- SrO2 [I4/mmm], (105) surface, ending in half a plane of SrO2 over SrO2: DFT (r2SCAN) outward displacement of the outermost Sr atoms relative to the slab centre -0.20 Å, outward displacement of the outermost O atoms relative to the slab centre -0.03 Å
- Ca2Ir2Si [C2/c, No. 15], (001) face, top layer half a layer of Si, then Ca: DFT (r2SCAN) outward displacement of the outermost Si atoms relative to the slab centre -0.26 Å
- Ca4MgSe5 [R-3m, No. 166], (10-14) face, top layer Se (out of CaSe), then Ca (out of CaSe), Se (out of CaSe), Ca (out of CaSe) and MgSe: r²SCAN+rVV10 outward displacement of the outermost Se atoms relative to the slab centre -0.59 Å
- A15 Nb3Bi, (110) face, top layer half a layer of Bi, then Nb: DFT (r2SCAN) outward displacement of the outermost Bi atoms relative to the slab centre 0.07 Å